Crystal & Symmetry & Theory & Result \\
\hline
Sc2YAlN4 & Cmm2, No. 35 & PET-OMat-S (machine-learned potential) & maximum phonon frequency at Γ (simulation cell) 645.2 cm^-1; ΔE relative to the P4mm configuration -32.76 meV per atom \\
LiAg2Cl3 & Cmmm, No. 65 & MACE-MPA-0+D3(BJ) (machine-learned potential) & maximum phonon frequency at Γ (simulation cell) 218.1 cm^-1; ΔE relative to the I4/mmm configuration -0.592 meV per atom \\